Compound, Symmetry, Case, Functional, Remark, Result
Ti4Ta2PbC4Sb3, P-3m1, -, GGA-PBEsol, -, heat of formation -0.66 eV/atom
Ta5N6, P6322, -, r2SCAN meta-GGA, -, total magnetic moment per atom 0.00 μB/atom
BaLa2In2O7, P42/mnm, (111) surface, r2SCAN meta-GGA, -, surface formation energy 1.07 J m-2
Pb3Y4O12, P-1, -, r2SCAN meta-GGA, -, modulus of rigidity 65 GPa; Young's modulus 169 GPa
Ti5W7O20(PO4)8, P-1, -, r2SCAN+U, the magnetic order is undecided, "highest magnetic moment on any atom 0.66 Bohr magnetons; μ_0M_s 0.02 T; lowest energy among non-FM spin configurations, referenced to FM 0.0 meV per magnetic atom"
Sm3Ni3Sb4, I-43d, "(100) facet, spin-restricted", r2SCAN meta-GGA, -, surface formation energy 1.10 J m-2
KSr2La2BiCu3O10, P-1, -, r2SCAN meta-GGA, -, heat of formation -2.17 eV/atom
ZrIrAu, Cmcm, -, r2SCAN meta-GGA, -, ρ_calc 14.90 g/cm^3; energy above the lowest-energy combination of other phases 124 meV atom⁻¹; cohesive energy 6.04 eV/atom; D(EF) 0.58 per eV per atom
strontium selenogallate, Cccm, -, r2SCAN+rVV10, -, ρ_calc 4.85 g/cm^3; energy above the lowest-energy combination of other phases 5 meV atom⁻¹; cohesive energy 3.92 eV/atom
La4Cu3RhO12, P21/c, -, r2SCAN meta-GGA, -, heat of formation -2.29 eV/atom
Cd2GeSiN4, Pc, -, HSE06 hybrid DFT, -, theoretical E_gap 2.60 eV
Ca5Y4Os3O18, Pc, -, r2SCAN meta-GGA, -, total magnetic moment per atom 0.00 μB/atom